Simulation summary

hafnium interstitial in amorphous Ta40W35Si25, relaxed from the largest voids, mean over sites
functional: RPBE on r²SCAN geometries
remark: not checked against measurements; a learned potential made the glass
E_sol vs. bulk Hf: 1.58 eV